{"compound": "trigonal InGa₂N₃", "space_group": "P3m1", "system": "biaxially strained by +1% in the (0001) plane", "method": "GLLB-SC", "mean electron effective mass [electron masses]": 0.12}